| crystal | symmetry | method | remark | result |
|---|---|---|---|---|
| Tl2UPuO6 | Fm-3m | DFT-r2SCAN | - | spontaneous magnetization 0.29 T |
| Mg2MnSbO6 | P1 | r2SCAN+U | - | mean atomic volume 10.6 Å3/atom |
| Ca2Au3Al4Ge2 | Cmmm | DFT-r2SCAN | - | bulk elastic modulus 86 GPa |
| Cu3Al | P63/mmc | DFT-r2SCAN | metallic, and in good metals electrons carry most of the heat | electronic thermal conductivity from the Wiedemann–Franz law at 300 K 170 W m-1 K-1; Pugh's ratio B/G 2.77; speed of sound (longitudinal) 5.48 km/s; speed of sound (transverse waves) 2.71 km/s; mean sound speed 3.04 km/s; Debye temperature θ_D 394 K; minimum lattice contribution to the thermal conductivity 1.2 W m-1 K-1 |